[MACE-MPA-0 (machine-learned potential)] HfTa₇C₅ (R3m, rhombohedral): enthalpy of formation = -0.64 eV atom⁻¹
[PBEsol] Pb₃CdTe₄ (C2/m, monoclinic): enthalpy of formation = -0.33 eV atom⁻¹
[PBE+D3] MgCdZn3Se5 (R3m): enthalpy of formation = -0.74 eV atom⁻¹
[PBEsol] AuAgAl (R3m, rhombohedral): enthalpy of formation = -0.17 eV atom⁻¹
[r2SCAN] Sn₂GeSi (P3m1, trigonal) (remark: doubtful: it includes the strain energy of another functional's geometry): enthalpy of formation = 0.13 eV atom⁻¹
[PBE] Cu₃Ni₅ (I4/mmm, tetragonal): enthalpy of formation = 0.04 eV atom⁻¹
[MACE-MPA-0 (machine-learned potential)] TaVN₂ (P-6m2, hexagonal): enthalpy of formation = -0.95 eV atom⁻¹
[MACE-MPA-0+D3(BJ) (machine-learned potential)] Si₅GeN₈ (Pm, monoclinic): enthalpy of formation = -1.10 eV atom⁻¹
[SevenNet-0+D3(BJ) (machine-learned potential)] InGaAl₄N₆ (Pm, monoclinic): enthalpy of formation = -1.08 eV atom⁻¹
[vdW-DF-cx] Ta₂SeS₄ (C2/m, monoclinic): enthalpy of formation = -1.05 eV atom⁻¹
[LDA] Fe2P-type BaCl₂ (remark: doubtful: it includes the strain energy of another functional's geometry): enthalpy of formation = -2.80 eV atom⁻¹ [measured: BaCl2 (Pnma): formation enthalpy -860.1 kJ/mol (298.15 K)]
[PW91] SnGe (P63mc): enthalpy of formation = 0.04 eV atom⁻¹
[MACE-MPA-0 (machine-learned potential)] AgCrTiS4 (Imma): enthalpy of formation = -0.83 eV atom⁻¹
[PET-OMat-S (machine-learned potential)] Ta5NbB4 (P4/m): enthalpy of formation = -0.66 eV atom⁻¹
[PBE] Ge₂N₂O (Cc, monoclinic) (remark: doubtful: it includes the strain energy of another functional's geometry): enthalpy of formation = -0.41 eV atom⁻¹
[PBEsol] Rb₂HfF₆ (P-3m1, trigonal) (remark: doubtful: it includes the strain energy of another functional's geometry): enthalpy of formation = -3.41 eV atom⁻¹